With HSE06+D3, we obtain for tetragonal Na4SrBi2 (I41/amd) a V/N of 28.4 Å^3/atom. With HSE06 hybrid DFT, we obtain for rhombohedral LaInN2 (R-3m) a theoretical E_gap of 1.95 eV. With r2SCAN meta-GGA, we obtain for tetragonal Sr3Ni2(CN2)N2 (P-4m2) a mass per unit volume of 4.66 g/cm³, an E_hull (compound itself excluded from the hull) of 43 meV per atom, an energy of cohesion of 4.89 eV/atom and a Fermi-level density of states of 0.26 per eV per atom. With at 0 K, r²SCAN, we obtain for orthorhombic MgP2 (Pna21) a max. clamped EO coefficient rij of 3.74 pm/V, a maximum ratio of clamped n³r to the dielectric constant in the field direction of 8.01 pm/V and a constant-strain EO figure of merit n³r in the most favorable direction of 69.6 pm/V. Calculations on NaNbO2 (P63/mmc) with r2SCAN meta-GGA yield a mass per unit volume of 5.64 g/cm³, an E_hull (compound itself excluded from the hull) of -88 meV per atom and an energy of cohesion of 5.76 eV/atom. Calculations on the (110) surface of Bi3TaO7 (Cmcm) with r2SCAN meta-GGA (remark: perhaps lowered by a distortion) yield a surface energy of 0.62 J/m². With the bands' velocities (r²SCAN, with PBEsol's spin-orbit correction), we obtain for hexagonal CaHf3B8 (P6/mmm) a Drude plasma frequency from r2SCAN, SOC-corrected where applicable of 3.31 eV. Calculations on tetragonal AgSi2BP4 (I-42m) with HSE06+D3 yield a ΔEf of -0.18 eV/atom. Calculations on triclinic Ti8Ta5N15 (P-1) with r²SCAN, for the best-conducting or the mean polarisation (remark: above a zero of ε1 at 0.61 eV that is too damped to count) yield an energy of the lowest-lying plasmon mode for the most conducting or the mean polarization of 15.27 eV. With a photodiode's simulation (drift-diffusion, with HSE06's gap and AMSET on r²SCAN's bands), we obtain for trigonal Sr3Ca6Sn2GeS12 (P3m1) (wavelength: 580, thickness: 500, diameter: 5, bias: 0, gap: HSE06, bands: semilocal) a photodiode 3 dB bandwidth of 26.62 GHz, a QE at 580 nm of 100 %, a bandwidth-efficiency product (BEP) of 26.51 GHz and a J_sat of 3554.7 A/cm². With r2SCAN meta-GGA, we obtain for trigonal Mg2HfIr2Ag (P-3m1) a r2SCAN electron-phonon resistivity at 300 K in the lowest-resistivity direction of 17.59 μΩ-cm. Calculations on the (110) surface of CaGeN2 (I-42d) with r2SCAN meta-GGA yield a surface energy of 1.47 J/m². With r2SCAN meta-GGA, we obtain for a monoclinic Y4Si3H4Br4F10(001) slab (C2/m) a surface energy of 0.01 J/m². With phonons alone in r²SCAN, at 300 K, we obtain for tetragonal Ni3CdZn2Al12 (P4/mmm) (spin-orbit: if heavy) a r2SCAN electron-phonon resistivity at 300 K, SOC-corrected where applicable of 7.59 μΩ-cm and a r2SCAN electron mean free path at 300 K, including any spin-orbit correction of 18.1 nm. With r²SCAN+rVV10, we obtain for CdPdO3 (R-3) a bulk elastic modulus of 167 GPa. With r²SCAN+rVV10, we obtain for a rhombohedral NOF3(21-31) slab (R3m) a surface energy of 0.07 J/m².